Calculated properties

r2SCAN+rVV10 gives the reaction N-H* + Hf(MeCp)2Me(OMe) → N-Hf(MeCp)2Me* + MeOH (Hf(MeCp)2Me(OMe) = methoxo(methyl)bis(methylcyclopentadienyl)hafnium) at a full inhibitor layer of acetylacetone (enol) (bound by Hacac + NH2* → C5H7O2* + NH3; 3.4 per nm²), less one molecule per cell, on amorphous Si3N4 film surface with NH2 and NH site densities of 4.3 and 4.3 nm⁻², respectively (1.16 nm² of surface per supercell) (remark: a spectator ligand has slipped on or left its metal; one patch of a glass that a learned potential made; the slab has a lower form) a Bader charge of the reacting N atom at the transition state of -1.74 e, a Bader charge of the reacting H atom at the transition state of 0.61 e, a Bader charge of the reacting Hf atom at the transition state of 2.31 e and a Bader charge of the reacting O atom at the transition state of -1.20 e.